With transition-state theory on ωB97M-V//r²SCAN+rVV10, we obtain for bis(ethylcyclopentadienyl)ruthenium adsorbed on a full inhibitor layer of hexamethyldisilazane (bound by SiMe3(NHSiMe3) + H* → SiC3H9* + SiC3H11N; 0.7 per nm²) on methylated amorphous SiO2 with 2.8 × 10¹⁴ Si-CH3/cm² and 1.4 × 10¹⁴ OH/cm² (SiOCH model) (supercell area of 1.45 nm²) (remark: not checked against measurements; one patch of a glass that a learned potential made; the slab may have a lower form; with estimated vibrations) an Arrhenius activation energy for molecular desorption (250 °C) of 0.72 eV, a log10 of the rate coefficient for molecular desorption in s⁻¹ at 150 °C of 9.6, a log10 of the rate coefficient for molecular desorption in s⁻¹ at 250 °C of 11.3 and a log10 of the rate coefficient for molecular desorption in s⁻¹ at 350 °C of 12.4.